compound & space group & system & method & remark & formation energy [eV atom⁻¹] \\
\hline
ordered Sn₀.₅Ge₀.₅Se₂ & P222₁ & m/n superlattice, m = 4, n = 4 & DFT (PBEsol) & - & -0.2 \\
Ga2Se2S & I41md & - & r²SCAN+rVV10 & doubtful: it includes the strain energy of another functional's geometry & -0.7 \\
TlCaSCl & - & atomically thin sheet & LAK & doubtful: it includes the strain energy of another functional's geometry & -1.8 \\
GeSeS & P4̄m2 & m/n superlattice, m = 2, n = 2 & RPA@r²SCAN & - & -0.4 \\
CuRuPdHf & P4/mmm & m/n superlattice, m = 1, n = 1 & DFT-LDA & doubtful: it includes the strain energy of another functional's geometry & -0.5 \\
V2Ru3Ir3 & R-3m & 1 + 1 superlattice & DFT (PBEsol) & - & -0.3 \\
CrWB8 & Pmn21 & 2 + 2 superlattice & r2SCAN meta-GGA & - & -0.2 \\
CoNbSi & Pnma & - & MACE-MPA-0 (machine-learned potential) & - & -0.7 \\
Ni₂ZrSiGe & I4mm & m/n superlattice, m = 1, n = 1 & RPA@r²SCAN & - & -0.7 \\
YZn2Al2 & P4/nmm & - & PET-MAD-S 1.6 (machine-learned potential) & - & -0.4 \\
TaTiSi & P4/nbm & 2 + 2 superlattice & rMS-RPBEl & doubtful: it includes the strain energy of another functional's geometry & -0.6 \\
Al₂YLaO₆ & P4/mmm & m/n superlattice, m = 1, n = 1 & RPA@r²SCAN & - & -3.6 \\
Cs2RuI6 & Fm-3m & - & DFT (PBEsol) & - & -0.9 \\
CrC & P63/mmc & - & r2SCAN meta-GGA & - & 0.1 \\
ordered Y₂Al₀.₅Ga₀.₅Sn₂ & Pmmm & m/n superlattice, m = 1, n = 1 & r2SCAN meta-GGA & - & -0.7 \\
VMoB3 & Amm2 & 1 + 1 superlattice & MACE-MPA-0 (machine-learned potential) & - & -0.6 \\
PtIrCo₂Zr₈ & P422 & m/n superlattice, m = 1, n = 1 & r2SCAN meta-GGA & - & -0.5 \\
InFeCrY₂ & Pmmm & m/n superlattice, m = 1, n = 1 & HSE06 hybrid DFT & - & 0.4 \\
Mn₂WCrO₈ & C2/m & m/n superlattice, m = 2, n = 2 & r2SCAN meta-GGA & - & -2.1 \\
HfGe2 & Cmcm & - & PET-MAD-S 1.6 (machine-learned potential) & - & -0.5 \\
IrIn4 & Fmmm & - & mBEEF & - & -0.1 \\
Cu₂ScLaCa₂Se₆ & Pm & m/n superlattice, m = 1, n = 1 & DFT (PBEsol) & - & -1.5 \\
Ag₂Zn₂FeHf & P4̄m2 & m/n superlattice, m = 2, n = 2 & SevenNet-0 (machine-learned potential) & - & 0.1 \\
CoRu₂Sc₃ & Cmmm & - & r2SCAN meta-GGA & - & -0.5 \\
AgSbSe & Pnma & - & DFT (PBEsol) & - & 0.0 \\
Sr2Y2Cu2SeSTe4 & Amm2 & - & DFT (PBEsol) & - & -1.4 \\
Sr2Ag2Bi2Se3S3 & Pm & 1 + 1 superlattice & SevenNet-0+D3(BJ) (machine-learned potential) & - & -0.9 \\
HfS₂ & P6₃/mmc & - & DFT-LDA & doubtful: it includes the strain energy of another functional's geometry & -1.5 \\
ordered Ba₀.₅Ca₀.₅Mg₀.₇₅Cd₀.₂₅ & Fmmm & m/n superlattice, m = 1, n = 1 & DFT (PBEsol) & - & -0.1 \\
Ga₂AuFe & Pmma & - & r2SCAN meta-GGA & doubtful & 0.0 \\
FeZnNa₂F₆ & C2/m & m/n superlattice, m = 1, n = 1 & DFT (PBEsol) & - & -2.3 \\
ordered Rb₀.₅K₀.₅HSO₃ & P1̄ & m/n superlattice, m = 2, n = 2 & DFT (PBEsol) & - & -1.5 \\